## barium indium gallium oxide Ba<sub>6</sub>InGaO<sub>10</sub> in #121
DFT (PBEsol) results
lowest optical phonon at the zone centre (negative if imaginary): -43.63 cm⁻¹